1. alpha-cristobalite SiO2 (101) surface carrying 4.9 × 10¹⁴ single silanols/cm², band of the rock of CH3 bonded to Al (the higher in wavenumber of 2 such; 3 modes per cell) at the reacting site after the step O-SiMe3* + [AlMe2(OiPr)]2 → O-Al2Me3(OiPr)2* + SiMe4 (earlier: SiMe3(NMe2) binds at O-H and loses NMe2 as HNMe2), slab model with a cell area of 1.6 nm²: GGA-PBEsol (remark: such values missed their lab check in r2SCAN+rVV10; the product may have lower forms; less sure, as it couples to atoms that were held) intensity-weighted mean harmonic frequency 714 cm-1
2. monoclinic hafnium dioxide (P21/c, monoclinic), Zr-Sn pair (Zr_Hf–Sn_Hf), charge -1, spin 1/2, about C1 symmetry, nucleus: O with 3 Hf at 2.10 to 2.21 Å and 1 Sn at 2.35 Å, 2.35 Å from the atom with the most spin: HSE (remark: this charge is never the stable one) isotropic hyperfine parameter a for ¹⁷O -61.2 MHz, anisotropic part b of the ¹⁷O hyperfine interaction (A∥ = a_iso + 2b) -6.14 MHz, ¹⁷O quadrupolar coupling constant CQ -1.39 MHz, nuclear quadrupole coupling asymmetry η 0.19, net spin within the atom's Voronoi cell 0.055 electrons, spin-up minus spin-down s occupation in the atom's PAW sphere 0.007 electrons